transition-state theory on PBE0-D3(BJ) on r2SCAN+rVV10 geometries run on amorphous SiBCN containing 8 atomic percent hydrogen (modeled as Si28B24N54C8H10), one Xe atom (remark: not checked against measurements; the glass is a bond-switching model; uncertain by an order of magnitude or more; a real film may be far more permeable; in some cells what the saddle joins is unconfirmed, or a structure isn't fully relaxed, or the barrier is only a lower bound for its path, or one of the path's saddles is unconfirmed, so the barrier may be too low) finished: log10 of the permeability coefficient in mol/(m·s·Pa) at infinite dilution and 25 °C, median over 5 simulation cells = -65.2, log10 of the permeability coefficient in mol/(m·s·Pa) at infinite dilution and 200 °C, median over 5 simulation cells = -46.5, log10 of the permeability coefficient in mol/(m·s·Pa) at infinite dilution and 400 °C, median over 5 simulation cells = -37.0
transition-state theory on r2SCAN+rVV10 run on amorphous GeS2, one Ne atom (remark: not checked against measurements; a learned potential made the glass; uncertain by an order of magnitude or more; a real film may be far more permeable; in some cells the top is approximate, as no saddle converged, or the barrier is only a lower bound for its path) finished: log10 of the permeability coefficient in mol/(m·s·Pa) at infinite dilution and 25 °C, median over 5 simulation cells = -16.9, log10 of the permeability coefficient in mol/(m·s·Pa) at infinite dilution and 200 °C, median over 5 simulation cells = -15.6, log10 of the permeability coefficient in mol/(m·s·Pa) at infinite dilution and 400 °C, median over 5 simulation cells = -14.8